| Formula | System | Theory | Remark | Result |
|---|---|---|---|---|
| the bcc Ta(110) / hcp Ru(0001) junction | the lowest in energy of 3 small samples, listed from the bottom up, matched at 9:11 surface cells, strained by up to 0.1%, each crystal's close-packed rows turned from the last one's by 5°, with about 50% of the atoms exchanged at random between the two interfacial planes | GGA-PBEsol | the same calculation in r2SCAN missed its lab check; the mixing is imposed, and needn't be stable | work of adhesion Wad of the Ta (lower)/Ru (upper) interface, including the energy of unmixing 5.91 J m⁻² |
| MnP-type NiSi(010) / Ti-terminated rock-salt TiN(111) (7 atomic planes) / MnP-type NiSi(010) junction | bottom/middle/top, surface cell ratio 4:15:4, ε_max = 3.7%, in-plane rotation of close-packed rows between adjacent crystals 5° (lower interface), 5° (upper interface) | r²SCAN | this method missed its lab check; an idealized interface | interfacial work of adhesion, TiN to upper NiSi 4.21 J m⁻² |
| the fcc Cu(111) / 7 atomic planes of Ta-terminated rock-salt TaN(111) / fcc Cu(111) junction | listed from the bottom up, matched at 13:9:13 surface cells, strained by up to 1.5%, each crystal's close-packed rows turned from the last one's by 14° then 14°, the two leads aligned | RPBE | the same calculation in r2SCAN missed its lab check; an idealized interface | ideal work of adhesion between the TaN layer and the copper below it 3.27 J m⁻²; adhesion energy between the TaN and the upper Cu 3.26 J m⁻² |
| the coincidence interface of Si-terminated NiSi2(111) with N-terminated TiN(111) | matched at 7:12 surface cells, rotated by 10.9°, TiN strained by -2.8% and -2.8% | r2SCAN+rVV10 | the same calculation in r2SCAN missed its lab check; an idealized interface; a lower structure may exist; the parted face is only metastable | interfacial adhesion energy 2.80 J m⁻²; work of separation, with each side retaining its own interfacial atoms 3.22 J m⁻² |
| junction formed by Os2Al3-type Ru2Al3(110) on bcc Mo(110) | stack order bottom → top, 13:3 coincidence-lattice match, strained by at most 2.3%, twist angle 1° between consecutive crystals' close-packed rows | r²SCAN | this method missed its lab check; an idealized interface | work of adhesion between bottom Mo and top Ru2Al3 4.16 J m⁻² |
| the bcc Mo(110) / CrB-type ZrAl(001) junction | listed from the bottom up, matched at 14:5 surface cells, strained by up to 2.1%, each crystal's close-packed rows turned from the last one's by 7° | RPBE | the same calculation in r2SCAN missed its lab check; an idealized interface; a lower structure may exist | work of adhesion between bottom Mo and top ZrAl 3.29 J m⁻² |
| the hcp Ru(0001) / L12 Al3Zr(111) junction | listed from the bottom up, matched at 13:3 surface cells, strained by up to 1.3%, each crystal's close-packed rows turned from the last one's by 16° | RPBE | the same calculation in r2SCAN missed its lab check; an idealized interface | work of adhesion between bottom Ru and top Al3Zr 3.16 J m⁻² |
| CsCl-type RuAl(110) / Ta-terminated rock-salt TaN(111) (3 atomic planes) / CsCl-type RuAl(110) junction | bottom/middle/top, surface cell ratio 8:12:8, ε_max = 3%, in-plane rotation of close-packed rows between adjacent crystals 7° (lower interface), 7° (upper interface) | GGA-PBEsol | the same calculation in r2SCAN missed its lab check; an idealized interface | interfacial work of adhesion, TaN to upper RuAl 5.40 J m⁻² |
| fcc Ir(111) / one sheet of 2H-TaS2 / fcc Ir(111) junction | listed from the bottom up, matched at 13:9:13 surface cells, strained by up to 1%, each crystal's close-packed rows turned from the last one's by 14° then 14°, the two leads twinned, taking the sheet's zigzag rows | r2SCAN+rVV10 | the same calculation in r2SCAN missed its lab check; an idealized interface | work of adhesion (between the 2H-TaS2 and the upper Ir) 1.75 J/m² |
| stack of fcc copper (111) topped by Al4Ca (100) in its I4/mmm phase | stack order bottom → top, 26:3 coincidence-lattice match, strained by at most 2%, twist angle 8° between consecutive crystals' close-packed rows | r²SCAN | this method missed its lab check; an idealized interface | work of adhesion between bottom Cu and top Al4Ca 2.21 J m⁻² |
| (111) fcc Cu/(001) C49 ZrSi2 heterojunction | stack order bottom → top, 19:4 coincidence-lattice match, strained by at most 2.4%, twist angle 1° between consecutive crystals' close-packed rows | r²SCAN | this method missed its lab check; an idealized interface | work of adhesion between bottom Cu and top ZrSi2 2.31 J m⁻² |
| C54 TiSi2(001) / one sheet of graphene / C54 TiSi2(001) junction | listed from the bottom up, matched at 1:4:1 surface cells, strained by up to 1.8%, each crystal's close-packed rows turned from the last one's by 29° then 29°, with a the shortest axis and c the longest, taking the sheet's zigzag rows | vdW-DF-cx | the same calculation in r2SCAN missed its lab check; an idealized interface | work of adhesion (between the graphene and the upper TiSi2) 0.64 J/m² |
| hcp Ru(0001) / D019 Al3Y(0001) junction | stack order bottom → top, 16:3 coincidence-lattice match, strained by at most 0.4%, twist angle 30° between consecutive crystals' close-packed rows | r²SCAN | this method missed its lab check; an idealized interface | work of adhesion between bottom Ru and top Al3Y 3.72 J m⁻² |
| bcc Mo(110) / L12 Ni3Si(111) junction | stack order bottom → top, 12:4 coincidence-lattice match, strained by at most 2.5%, twist angle 7° between consecutive crystals' close-packed rows | r²SCAN | this method missed its lab check; an idealized interface; it has moments that may be an artifact | work of adhesion between bottom Mo and top Ni3Si 4.31 J m⁻² |
| the Mo2N (fcc metal with ordered N in half of its octahedral holes)(001) / fcc Cu(111) junction | listed from the bottom up, matched at 3:10 surface cells, strained by up to 1.5%, each crystal's close-packed rows turned from the last one's by 14° | RPBE | the same calculation in r2SCAN missed its lab check; an idealized interface | Wad (Cu on Mo2N) 1.76 J m⁻² |
| CsCl-type NiAl(110) / 4 atomic planes of bcc Mo(110) / CsCl-type NiAl(110) junction | bottom/middle/top, surface cell ratio 4:6:4, ε_max = 2.5%, in-plane rotation of close-packed rows between adjacent crystals 16° (lower interface), 16° (upper interface) | r²SCAN | this method missed its lab check; an idealized interface | Wa(Mo/top NiAl) 3.75 J m⁻² |
| C54 TiSi2(001) / 7 atomic planes of Ti-terminated rock-salt TiN(111) / C54 TiSi2(001) junction | bottom → top, 3:7:3 in-plane cells, strain ε_max = 3%, twist between close-packed rows θ12 = 18° and θ23 = 18°, a < b < c | GGA-PBEsol | the same calculation in r2SCAN missed its lab check; an idealized interface | interfacial work of adhesion, TiN to upper TiSi2 4.02 J m⁻² |
| C11b MoSi2(110)/TiN(111)/C11b MoSi2(110) junction with 7 atomic layers of N-terminated rock-salt TiN | bottom/middle/top, surface cell ratio 3:7:3, ε_max = 0.8%, in-plane rotation of close-packed rows between adjacent crystals 19° (lower interface), 19° (upper interface) | r²SCAN | this method missed its lab check; an idealized interface | interfacial work of adhesion, TiN to upper MoSi2 2.42 J m⁻² |
| C11b WSi2(110)/TiN(111)/C11b WSi2(110) junction with 7 atomic layers of Ti-terminated rock-salt TiN | bottom/middle/top, surface cell ratio 3:7:3, ε_max = 1%, in-plane rotation of close-packed rows between adjacent crystals 19° (lower interface), 19° (upper interface) | GGA-PBEsol | the same calculation in r2SCAN missed its lab check; an idealized interface | interfacial work of adhesion, TiN to upper WSi2 4.73 J m⁻² |
| hcp Ru(0001) / Sc-terminated C15 Al2Sc(111) junction | bottom-up, matched 4:1 in-plane cells, ≤ 0.6% lattice strain, aligned close-packed directions | r²SCAN | this method missed its lab check; an idealized interface | work of adhesion between bottom Ru and top Al2Sc 4.12 J m⁻² |
| coincidence interface of Rh(111) with N-terminated WC-type TaN(0001) | 16:13 lattice match, 13.9° rotation, strains of 1.5% and 1.5% in TaN | RPBE | the same calculation in r2SCAN missed its lab check; an idealized interface; the parted face is only metastable | interfacial adhesion energy 1.61 J m⁻² |
| B1/fcc heterointerface with TaC(001) ∥ Cu(111) | stack order bottom → top, 5:9 coincidence-lattice match, strained by at most 1%, twist angle 16° between consecutive crystals' close-packed rows | r²SCAN | this method missed its lab check; an idealized interface | Wad (Cu on TaC) 1.91 J m⁻² |
| coincidence interface of IrAl(110) with Ta-terminated WC-type TaN(0001) | 9:16 lattice match, 5.9° rotation, strains of -0.4% and -4.2% in TaN | GGA-PBEsol | the same calculation in r2SCAN missed its lab check; an idealized interface; the partner is strained, as a thick film wouldn't be | interfacial adhesion energy 4.89 J m⁻² |
| CsCl-type NiAl(110) / CsCl-type RuAl(110) junction | bottom layer first, strain at most 2.1%, close-packed rows parallel | r²SCAN | this method missed its lab check; an idealized interface; it has moments that may be an artifact | RuAl-on-NiAl work of adhesion 4.50 J m⁻² |